Calculations on interstitial H near the interface of HfSiO4 on Si(001) (0.1 Å into the Si from interface 1, the upper (001) face of Si against HfSiO4, bonded to 1 O at charge +1, bonded to 1 Si at charge -1) with HSE06 hybrid DFT (remark: one site in one model; one charge is only metastable; includes a wider rearrangement of the stack; its rebonding leaves an atom further out short of a bond; not converged with the cell's size; this method missed its lab check; includes rebonding) yield an offset ΔQ of the potential energy minima in the configuration coordinate diagram, +1/0 of 11.1 amu^½ Å.
Calculations on W-on-Hf substitution near the interface between an amorphous HfO₂ overlayer and a WSe₂ monolayer (within a-HfO₂, 1.8 Å beyond interface 1, first shell of 5 O) with HSE06+D3(BJ) (remark: one site in one model; one charge is only metastable; includes a wider rearrangement of the stack; not converged with the cell's size; this method missed its lab check; includes rebonding) yield an offset ΔQ of the potential energy minima in the configuration coordinate diagram, 0/-2 of 29.6 amu^½ Å.
With r2SCAN meta-GGA, we obtain for Zn on Al's site next to interstitial H in wurtzite AlN (P63mc) (net spin 1 μB at charge -1 and 0 μB at charge -2) (remark: one charge is never the lowest (negative U); the pair isn't bound at some charges) a generalized coordinate change ΔQ, charge states -1/-2 of 1.49 amu^½ Å and a maximum ionic displacement between the -1 and -2 charge states of 0.27 Å.
Calculations on a Ge dopant on a Zn site (GeZn) in zinc-blende ZnS (net spin moment: 0 μB for charge +2, 1 μB for charge +1) with HSE06 hybrid DFT yield a generalized coordinate change ΔQ, charge states +2/+1 of 2.38 amu^½ Å and a maximum ionic displacement between the +2 and +1 charge states of 0.16 Å.
Calculations on Mg on Zn's site next to interstitial F in InGaZnO4 (P2/m) (with its cations ordered, net spin 2 μB at charge +1 and 1 μB at charge 0, in a metastable form at charge 0) with HSE06 hybrid DFT (remark: the same atoms are lower as another defect; the spin is unsure) yield a generalized coordinate change ΔQ, charge states +1/0 of 3.62 amu^½ Å and a maximum ionic displacement between the +1 and 0 charge states of 0.22 Å.
Calculations on a Mg–Si defect pair (MgSi–SiN) in beta-Si₃N₄ (3-coordinate N site, mean N–Si bond length 1.73 Å, spin-only moments 1 μB (charge 0) and 0 μB (charge -1), charge -1 in a higher-lying local minimum) with DD-r²SCAN yield a generalized coordinate change ΔQ, charge states 0/-1 of 1.74 amu^½ Å and a maximum ionic displacement between the 0 and -1 charge states of 0.26 Å.
With DD-r²SCAN, we obtain for a Ti–vacancy defect pair (TiIn–VO) in cubic In₂O₃ (6-coordinate In site, mean In–O bond length 2.19 Å, spin-only moments 1 μB (charge +2) and 0 μB (charge +1), charge +1 in a higher-lying local minimum) (remark: a lower state was found; one charge is never the lowest (negative U); the pair isn't bound at some charges) a generalized coordinate change ΔQ, charge states +2/+1 of 3.24 amu^½ Å and a maximum ionic displacement between the +2 and +1 charge states of 0.19 Å.
Calculations on Y on Zr's site in HfZrO4 (Pc) (net spin 2 μB at charge +1 and 1 μB at charge 0) with HISS (remark: the same atoms are lower as another defect) yield a generalized coordinate change ΔQ, charge states +1/0 of 3.01 amu^½ Å and a maximum ionic displacement between the +1 and 0 charge states of 0.18 Å.
Calculations on a Zn–vacancy defect pair (ZnGa–VGa) in GaN (N↑ − N↓ equivalent to 2 μB at q = 0 and 3 μB at q = -1, higher-lying local minimum at q = 0) with HISS (remark: the same atoms are lower as another defect; may be a broken-symmetry spin state; the spin is unsure) yield a generalized coordinate change ΔQ, charge states 0/-1 of 1.92 amu^½ Å and a maximum ionic displacement between the 0 and -1 charge states of 0.16 Å.
Calculations on a H interstitial defect (Hᵢ) in 2H-WSe₂ (net spin moment: 0 μB for charge +1, 1 μB for charge 0) with HSE06 hybrid DFT yield a generalized coordinate change ΔQ, charge states +1/0 of 3.84 amu^½ Å and a maximum ionic displacement between the +1 and 0 charge states of 0.19 Å.
Calculations on Nb on Hf's site next to Si on Hf's site in monoclinic HfO2 (P21/c) (net spin 2 μB at charge -1 and 1 μB at charge -2, in a metastable form at charge -2) with r2SCAN meta-GGA yield a generalized coordinate change ΔQ, charge states -1/-2 of 2.17 amu^½ Å and a maximum ionic displacement between the -1 and -2 charge states of 0.11 Å.
With HSE06 hybrid DFT, we obtain for a vacancy of Sn in rutile SnO2 (P42/mnm) (net spin 0 μB at charge 0 and 1 μB at charge -1, in a metastable form at charge 0) (remark: the same atoms are lower as another defect) a generalized coordinate change ΔQ, charge states 0/-1 of 6.36 amu^½ Å and a maximum ionic displacement between the 0 and -1 charge states of 1.00 Å.
With HSE06 hybrid DFT, we obtain for a C interstitial defect (Cᵢ) in monoclinic ZrO₂ (N↑ − N↓ equivalent to 1 μB at q = -3 and 0 μB at q = -4, higher-lying local minimum at q = -3) (remark: one charge is never the lowest (negative U); the same atoms are lower as another defect) a generalized coordinate change ΔQ, charge states -3/-4 of 6.23 amu^½ Å and a maximum ionic displacement between the -3 and -4 charge states of 0.48 Å.
With HSE06 hybrid DFT, we obtain for interstitial O near SiO₂ on the (0001) and (000-1) faces of 4H-SiC (0.3 Å from interface 1 into the 4H-SiC, Si-face (0001) 4H-SiC in contact with SiO₂, 1×C + 1×Si bonds for Q = 0, 4×Si bonds for Q = -2) (remark: one site in one model; one charge is only metastable; its depth differs with its charge; this method missed its lab check; includes rebonding) an offset ΔQ of the potential energy minima in the configuration coordinate diagram, 0/-1 of 17.4 amu^½ Å.
With DD-r²SCAN, we obtain for a Ni dopant on a Si site (NiSi) in sinoite (Si₂N₂O) (net spin moment: 3 μB for charge -1, 2 μB for charge -2) a generalized coordinate change ΔQ, charge states -1/-2 of 1.75 amu^½ Å and a maximum ionic displacement between the -1 and -2 charge states of 0.27 Å.
Calculations on a F dopant on an As site (FAs) in GaAs (net spin moment: 1 μB for charge +1, 0 μB for charge 0) with DD-r²SCAN (remark: one charge is never the lowest (negative U); it has rearranged away from the named sites) yield a generalized coordinate change ΔQ, charge states +1/0 of 10.38 amu^½ Å and a maximum ionic displacement between the +1 and 0 charge states of 0.90 Å.
With r2SCAN meta-GGA, we obtain for a Ga–Zr defect pair (GaSi–ZrSi) in alpha-quartz SiO₂ (N↑ − N↓ equivalent to 2 μB at q = +1 and 1 μB at q = 0, higher-lying local minimum at q = 0) (remark: it has rearranged away from the named sites; the same atoms are lower as another defect; one charge would lose its carrier to a band) a generalized coordinate change ΔQ, charge states +1/0 of 15.08 amu^½ Å and a maximum ionic displacement between the +1 and 0 charge states of 1.38 Å.
Calculations on a Ge dopant on a Hf site (GeHf) in hafnon (HfSiO₄) (net spin moment: 1 μB for charge -1, 0 μB for charge -2) with DD-r²SCAN (remark: one charge is never the lowest (negative U)) yield a generalized coordinate change ΔQ, charge states -1/-2 of 3.78 amu^½ Å and a maximum ionic displacement between the -1 and -2 charge states of 0.32 Å.
With HISS, we obtain for a Re dopant on a Mg site (ReMg) in MgO (net spin moment: 1 μB for charge +4, 2 μB for charge +3) (remark: an unsure charge correction) a generalized coordinate change ΔQ, charge states +4/+3 of 1.06 amu^½ Å and a maximum ionic displacement between the +4 and +3 charge states of 0.09 Å.
Calculations on a C–vacancy defect pair (CSi–VSi) in 4H-SiC (Si_h–Si_k site pair, M(q = -1) = 3 μ_B, M(q = -2) = 2 μ_B) with HSE06 hybrid DFT (remark: the spin is unsure) yield a generalized coordinate change ΔQ, charge states -1/-2 of 0.69 amu^½ Å and a maximum ionic displacement between the -1 and -2 charge states of 0.05 Å.
With HSE06 hybrid DFT, we obtain for Sb on Si's site next to Sb on Si's site in diamond cubic Si (Fd-3m) (net spin 0 μB at charge +2 and 1 μB at charge +1) (remark: the pair isn't bound at some charges; depends on the cell's size) a generalized coordinate change ΔQ, charge states +2/+1 of 0.39 amu^½ Å and a maximum ionic displacement between the +2 and +1 charge states of 0.02 Å.
With HSE06 hybrid DFT, we obtain for a single indium vacancy near the interface of fully strained In₀.₅Ga₀.₅As on (001)-oriented InP (2.2 Å into the In₀.₅Ga₀.₅As from interface 1, site bonded to 4 As) (remark: one site in one model; one charge is only metastable; the defect moves or rebonds away from this site; this method missed its lab check; includes rebonding) an offset ΔQ of the potential energy minima in the configuration coordinate diagram, +3/+1 of 32.1 amu^½ Å.
Calculations on Co on Al's site in α-Al2O3 (R-3c) (net spin 2 μB at charge 0 and 3 μB at charge -1, in a metastable form at charge 0) with HSE06 hybrid DFT (remark: a lower electronic state was found) yield a generalized coordinate change ΔQ, charge states 0/-1 of 1.59 amu^½ Å and a maximum ionic displacement between the 0 and -1 charge states of 0.15 Å.
Calculations on vanadium (V, which isn't a vacancy) on Ti's site in anatase TiO2 (I41/amd) (net spin 1 μB at charge +2 and 0 μB at charge +1) with DD-r²SCAN (remark: the same atoms are lower as another defect) yield a generalized coordinate change ΔQ, charge states +2/+1 of 2.45 amu^½ Å and a maximum ionic displacement between the +2 and +1 charge states of 0.20 Å.
With HSE06 hybrid DFT, we obtain for interstitial oxygen near the SiO₂/Si(111) heterointerface (d = 0.6 Å into Si from interface 1, 2-fold Si coordination for q = 0, 2-fold for q = -2) (remark: one site in one model; one charge is only metastable; its rebonding leaves an atom further out short of a bond; this method missed its lab check; includes rebonding) an offset ΔQ of the potential energy minima in the configuration coordinate diagram, 0/-1 of 13.0 amu^½ Å.
With r2SCAN meta-GGA, we obtain for a H interstitial defect (Hᵢ) in bixbyite Sc₂O₃ (net spin moment: 0 μB for charge +1, 1 μB for charge 0) (remark: one charge is never the lowest (negative U)) a generalized coordinate change ΔQ, charge states +1/0 of 2.85 amu^½ Å and a maximum ionic displacement between the +1 and 0 charge states of 1.83 Å.
With HSE06+D3(BJ), we obtain for interstitial H near the interface of amorphous Al2O3 on monolayer WSe2 (0.4 Å into the monolayer WSe2 from interface 2, bonded to 1 O at charge +1, bonded to 1 Al at charge -1) (remark: one site in one model; includes a wider rearrangement of the stack; not converged with the cell's size; its depth differs with its charge; this method missed its lab check; includes rebonding) an offset ΔQ of the potential energy minima in the configuration coordinate diagram, +1/-1 of 12.3 amu^½ Å.
With HSE06 hybrid DFT, we obtain for the S–vacancy pair (SC–VC) in diamond (C) (net spin moment: 0 μB for charge 0, 1 μB for charge -1) a generalized coordinate change ΔQ, charge states 0/-1 of 0.46 amu^½ Å and a maximum ionic displacement between the 0 and -1 charge states of 0.04 Å.
Calculations on an O-site vacancy (VO) in zircon-type ZrSiO₄ (net spin moment: 1 μB for charge +1, 0 μB for charge 0) with HSE06 hybrid DFT (remark: one charge is never the lowest (negative U)) yield a generalized coordinate change ΔQ, charge states +1/0 of 2.55 amu^½ Å and a maximum ionic displacement between the +1 and 0 charge states of 0.25 Å.
With r2SCAN meta-GGA, we obtain for a C dopant on an O site (CO) in hexagonal La₂O₃ (No. 164) (N↑ − N↓ equivalent to 0 μB at q = +6 and 1 μB at q = +5, higher-lying local minimum at q = +5) (remark: it has rearranged away from the named sites; one charge is never the lowest (negative U); an unsure charge correction) a generalized coordinate change ΔQ, charge states +6/+5 of 6.26 amu^½ Å and a maximum ionic displacement between the +6 and +5 charge states of 0.67 Å.
Calculations on a vacant O site near the interface of orthorhombic-phase HfO₂(100) on amorphous Al₂O₃ (within a-Al₂O₃, 3.9 Å beyond interface 2, first shell of 3 Al) with HSE06 hybrid DFT (remark: one site in one model; a nearby site is lower; a lower state of another sort isn't counted; includes a wider rearrangement of the stack; not converged with the cell's size; a lower structure may be missing; this method missed its lab check; includes rebonding) yield an offset ΔQ of the potential energy minima in the configuration coordinate diagram, +2/0 of 14.8 amu^½ Å.
Calculations on Cu on Si's site in zinc-blende SiGe (F-43m) (an ordered alloy, net spin 1 μB at charge 0 and 0 μB at charge -1) with HSE06 hybrid DFT (remark: the spin is unsure) yield a generalized coordinate change ΔQ, charge states 0/-1 of 3.81 amu^½ Å and a maximum ionic displacement between the 0 and -1 charge states of 0.17 Å.